DFT results

Calculations on the (11-20) facet of MoTiC<sub>2</sub> [R-3m] (4.5-Å-thick slab) with WC (remark: doubtful: it includes the strain energy of another functional's geometry) yield a surface energy of 3.39 J m-2.

Calculations on a Sb-on-Te substitution (SbTe) (site 1 of 4) in ZrGeTe<sub>4</sub> [Cmc2<sub>1</sub>] (1-in-24 replacement) with LDA (remark: doubtful: it includes the strain energy of another functional's geometry) yield a ΔE<sub>sub</sub> of 0.66 eV.

Calculations on Zn substituting for Fe in FeNbO4 [F222] (1 in 8) with PBE yield a net magnetic moment of the simulation cell (spin only) of 4 Bohr magnetons and a maximum atom-resolved spin moment of 3.548 Bohr magnetons.

Calculations on a neutral native Mo interstitial (Mo<sub>i</sub>) in Mo<sub>2</sub>AlKO<sub>8</sub> [P-3m1] (36-atom supercell, referenced to the pure elements) with AM05 (remark: doubtful: it includes the strain energy of another functional's geometry) yield a formation energy of 4.74 eV.